Crystal  Case  Theory  Remark  Result
m-HfO$_2$($\bar{1}$11) surface with mixed hydroxylation, 2.3 bridging and 2.3 terminal OH per nm²  reaction O-H* + (O)2Hf(NMe2)2* → (O)3Hf(NMe2)* + HNMe2 (later ligand exchange; following O-H* + Hf(NMe2)4 → O-Hf(NMe2)3* + HNMe2 and then O-H* + O-Hf(NMe2)3* → (O)2Hf(NMe2)2* + HNMe2; the grafted Hf is bonded to four O of the surface), 1.31 nm² cell  rev-vdW-DF2//r²SCAN+rVV10  not checked against measurements; may be largely strain  desorption energy E$_{des}$ (gaseous product) 1.65 eV
α-cristobalite SiO$_2$(101) with mixed OSiMe3/OH termination (2.4 and 2.4 nm⁻², respectively)  etch step (*O)Si(CH3)3 + H2O(g) → (*O)Si(CH3)2(OH) + CH4(g) (H2O replacing CH3), 1.63 nm² cell  rev-vdW-DF2//r²SCAN+rVV10  not checked against measurements; includes a rearrangement after desorption  desorption energy of the product molecule -0.13 eV
chlorine-passivated silicon (001) surface with 2×1 periodicity  reaction GeH4(g) + Cl* → GeH3* + HCl(g) (exchange with a surface group; the two bonds swap partners) at a surface Ge atom next to Si, 2.36 nm² cell  HSE06-D3(BJ)//r²SCAN+rVV10  not checked against measurements; includes a rearrangement after desorption  desorption energy E$_{des}$ (gaseous product) -0.13 eV
bare Si(100), with buckled dimers (p(2×2))  etch step (*Si)2(*SiF)SiF → the surface without it + SiF2(g) (SiF2 leaving, with its neighbour's F; once the site has reacted with 1 F2), 1.18 nm² cell  rev-vdW-DF2//r²SCAN+rVV10  r2SCAN+rVV10 missed its lab check on desorption; for the first to leave a perfect terrace; its electronic state is in doubt; other bonds change too  desorption energy of the product molecule 1.33 eV
hydroxylated MgO(111), with 13.1 bridging OH per nm²  reaction OH* + aniline → NHPh* + H2O (surface group's replacement), 0.91 nm² cell  HSE06-D3(BJ)//r²SCAN+rVV10  not checked against measurements; includes a rearrangement after desorption; the product isn't quite the equation's  desorption energy E$_{des}$ (gaseous product) -1.14 eV
β-ZrF$_4$ (100) surface  ligand transfer F* + BCl3 → Cl* + BFCl2, which hands Cl to a top Zr atom (originally bonded to 6 F; already with 2 Cl in place of as many F), 1.54 nm² cell  ωB97M-V//r²SCAN+rVV10  not checked against measurements; includes a rearrangement after desorption; other bonds change too  desorption energy of the product molecule -0.60 eV
β-Si3N4(0001) with 6.0 OH and 6.0 NH per nm²  etch step (*N)2(*NH)SiF + HF(g) + H2O(g) → (*N)(*NH)SiF2 + *NH + H2O(g) (HF breaking the Si-N back bond (to *N), with H2O as the proton's relay), 1.50 nm² cell  ωB97M-V//r²SCAN+rVV10  not checked against measurements; a better way to the gas may need less; the surface is metastable, as it has a lower form  desorption energy of the product molecule 0.52 eV
Re(0001) with 1.0 Cl/nm² on the terrace  etch step *ReCl4 + *Cl → ReCl5(g) (the Re is an adatom, and takes Cl from the terrace), 1.05 nm² cell  RPBE//r²SCAN+rVV10  not checked against measurements; a structure isn't fully relaxed; the open-shell product is less sure  energy to desorb the gaseous product from its lowest-energy adsorbed form found 3.06 eV
Rh(111) with 4.0 Br/nm² on the terrace  etch step *RhBr2 + *Br → RhBr3(g) (the Rh is an adatom, and takes Br from the terrace), 0.99 nm² cell  r²SCAN+rVV10  not checked against measurements; r2SCAN+rVV10's magnetism here may be an artefact; the open-shell product is less sure; the product is barely a minimum  desorption energy of the product molecule 4.58 eV
Ru(0001), with a quarter layer of O in hcp hollows (2×2)  etch step *Ru + *OH + HF(g) → *Ru-F + H2O(g) (HF turning OH into H2O; once the site has reacted with 1 HF), 1.01 nm² cell  r²SCAN+rVV10  not checked against measurements; a better way to the gas may need less  desorption energy of the product molecule 1.55 eV
hydroxyl-covered α-Al$_2$O$_3$(0001) surface bearing 15.3 bridging OH groups nm⁻²  reaction O-H* + ZrCp(NMe2)3 → O-Zr(C5H5)(NMe2)2* + HNMe2 (first ligand exchange), 1.37 nm² cell  HSE06-D3(BJ)//r²SCAN+rVV10  not checked against measurements; includes a rearrangement after desorption  desorption energy E$_{des}$ (gaseous product) -0.54 eV
GaN(0001), with OH on three in four of the top Ga atoms and H2O on the rest  etch step *Ga + *OH + HCl(g) → *Ga-Cl + H2O(g) (HCl turning OH into H2O), 1.05 nm² cell  HSE06-D3(BJ)//r²SCAN+rVV10  not checked against measurements; a better way to the gas may need less; other bonds change too; the polar slab has an unscreened field; the surface is metastable, as it has a lower form  desorption energy of the product molecule 0.39 eV
otherwise clean Si(001)-2×1, with one As atom just under the site  reaction H* + H* → H2(g) (recombinative desorption) at neighbouring atoms of two dimers in one row (Si-H and Si-H), 2.36 nm² cell  r²SCAN+rVV10  not checked against measurements; a bare dimer is flat rather than buckled in some state; includes a rearrangement after desorption  desorption energy E$_{des}$ (gaseous product) -0.19 eV
MgCl$_2$ (10$\bar{1}$4)  ligand transfer Cl* + Hacac → acac* + HCl, which hands acac to a top Mg atom (originally bonded to 5 Cl), 1.56 nm² cell  ωB97M-V//r²SCAN+rVV10  not checked against measurements; includes a rearrangement after desorption  desorption energy of the product molecule -0.40 eV
tetragonal SrTiO$_3$(001) (clean, SrO-terminated)  etch step *OH + *OH → *O + H2O(g) (H2O forming from OH and a neighbouring OH; once the site has reacted with 2 HCl), 1.21 nm² cell  RPBE//r²SCAN+rVV10  not checked against measurements; the product is barely a minimum  desorption energy of the product molecule 0.62 eV
Al(111) with 3.6 I per nm² on its terrace  etch step *AlI + *I → AlI2(g) (the Al is an adatom, and takes I from the terrace), 1.10 nm² cell  r²SCAN+rVV10  not checked against measurements; other bonds change too; the open-shell product is less sure  desorption energy of the product molecule 2.52 eV
model ruthenium native oxide, disordered RuO$_2$ on Ru(0001), OH density 3.8 per nm²  reaction O-H* + MoF6 → O-MoF5* + HF, 1.57 nm² cell  RPBE//r²SCAN+rVV10  not checked against measurements; its electronic state is in doubt; one patch of a glass that a learned potential made; the reference surface relaxed to a lower form  desorption energy E$_{des}$ of the gas-phase product 0.28 eV
Cl-covered Si0.75Ge0.25(001)-2×1, strained to the lattice of Si (−1.0%)  reaction SiH4(g) + Cl* → H* + SiH3Cl(g) (exchange with a surface group; the two bonds swap partners) at a surface Si atom, 2.36 nm² cell  ωB97M-V//r²SCAN+rVV10 with a CCSD(T) cluster correction  not checked against measurements; includes a rearrangement after desorption; one random arrangement of the alloy  desorption energy E$_{des}$ (gaseous product) 0.09 eV
Nb(110) with 3.3 Cl/nm² on the terrace  etch step *NbCl + *Cl → NbCl2(g) (the Nb is an adatom, and takes Cl from the terrace), 1.23 nm² cell  RPBE//r²SCAN+rVV10  not checked against measurements; the open-shell product is less sure  desorption energy of the product molecule 3.41 eV; energy to desorb the gaseous product from its lowest-energy adsorbed form found 3.67 eV
amorphous Ta$_2$O$_5$ with 4.7 OH groups per square nanometer  reaction O-H* + AlMe2Cl → O-AlMeCl* + CH4 (first ligand exchange), 1.27 nm² cell  HSE06-D3(BJ)//r²SCAN+rVV10  not checked against measurements; includes a rearrangement after desorption; one patch of a glass that a learned potential made  desorption energy E$_{des}$ (gaseous product) -0.72 eV
otherwise H-covered GaN(0001), with one Si atom in the nearest like top site that isn't bonded to the site  reaction CH3* + H* → CH4(g) (recombinative desorption) at two neighbouring top atoms (Ga-CH3 and Ga-H), H on three top atoms in four, 1.05 nm² cell  rev-vdW-DF2//r²SCAN+rVV10  not checked against measurements; includes a rearrangement after desorption; its electronic state is in doubt  desorption energy E$_{des}$ (gaseous product) -0.13 eV
AlN(10-10), with one NH2 on each top Al and one H on each top N  reaction NH2* + aniline → NHPh* + NH3 (surface group's replacement), 0.93 nm² cell  r²SCAN+rVV10  not checked against measurements; includes a rearrangement after desorption  desorption energy of the gaseous byproduct -1.06 eV
bare InP(110)  etch step *In + *PH2 + HCl(g) → *In-Cl + PH3(g) (HCl turning PH2 into PH3; once the site has reacted with 2 HCl), 1.47 nm² cell  RPBE//r²SCAN+rVV10  not checked against measurements; a better way to the gas may need less; the reference surface relaxed to a lower form  desorption energy of the product molecule -0.43 eV
amorphous InGaZnO$_4$ with 6.9 OH groups per square nanometer  reaction O-H* + Ta(NtBu)(NEt2)3 → O-Ta(NtBu)(NEt2)2* + HNEt2 (first ligand exchange), 1.16 nm² cell  HSE06-D3(BJ)//r²SCAN+rVV10  not checked against measurements; includes a rearrangement after desorption; one patch of a glass that a learned potential made  desorption energy E$_{des}$ (gaseous product) -0.19 eV